Q: What does optB86b-vdW give for ordered K2.5Li0.5Sb in R-3m?
A: The formation energy is -0.5 eV/atom.

Task: estimate the GGA-PBEsol result for Zr2ZnIn in I4/mmm.
Answer: formation energy -0.3 eV/atom